Calculated properties

crystal & symmetry & case & functional & result \\
\hline
Rh2Cu5 & C2/c & (001) surface, 10.0 Å film & HSEsol & electronic DOS in a window of about ±0.2 eV centered on the Fermi energy 0.362 states/eV per atom \\
Cu$_2$NiCo & P-6m2 & - & r2SCAN meta-GGA & electronic DOS in a window of about ±0.2 eV centered on the Fermi energy 0.580 states/eV per atom; ⟨v$_F$⟩ 4.482 10⁵ m/s; spin polarisation in the vicinity of the Fermi level -40.29 %; maximum local spin moment 1.918 μ_B \\